First-principles data

Cs2Ba2PuO6 (C2/m) by r2SCAN → hole mass (along b) 18 m_e, hole mass (at 12° from a) 21 m_e, hole mass (at 12° from the normal to the ab plane) 29 m_e
RbKMg2H6 (P4/mmm) by r2SCAN → hole mass (in the ab plane) 0.75 m_e, hole mass (along c) 0.76 m_e
monoclinic CrCuBaSe₃ (P2₁/m, #11) by r2SCAN → hole mass (along b) 0.34 m_e, hole mass (at 6° from the normal to the bc plane) 4.1 m_e, hole mass (at 6° from c) 33 m_e
hexagonal Cr₃Ba₅O₁₂F (P6₃, #173) by r2SCAN+U → hole mass (in the ab plane) 28 m_e
C8H9NO6 (Pc) by r2SCAN+rVV10 → hole mass (at 10° from the normal to the bc plane) 1.6 m_e, hole mass (at 10° from c) 2.9 m_e
monoclinic Ga₁₀Ba₃GeO₂₀ (C2/m, #12) by r2SCAN → hole mass (along b) 1.9 m_e, hole mass (at 18° from [10−1]) 27 m_e, hole mass (at 34° from the normal to the ab plane) 29 m_e
monoclinic ZnCaRbCl₅ (C2/c, #15) by r2SCAN+rVV10 → hole mass (at 2° from [101]) 2.8 m_e, hole mass (at 2° from [10−1]) 7.5 m_e, hole mass (along b) 8.0 m_e
orthorhombic MgSr₂P₂ (Cmc2₁, #36) by r2SCAN+rVV10 → hole mass (along a) 0.56 m_e, hole mass (along b) 1.4 m_e, hole mass (along c) 1.8 m_e
monoclinic PmCeNa₂S₄ (P2/m, #10) by r2SCAN → hole mass (along b) 17 m_e
NaGa3Te5 (R32) by r2SCAN+rVV10 → hole mass (in the ab plane) 3.2 m_e, hole mass (along c) 0.56 m_e
monoclinic SrAg₂Rb₂Br₆ (C2/m, #12) by r2SCAN+rVV10 → hole mass (along b) 0.79 m_e, hole mass (at 2° from [10−1]) 1.5 m_e, hole mass (at 22° from the normal to the ab plane) 6.9 m_e
orthorhombic Sc₂Cu₃RbS₅ (Cmcm, #63) by r2SCAN → hole mass (along a) 0.36 m_e, hole mass (along c) 1.1 m_e, hole mass (along b) 2.3 m_e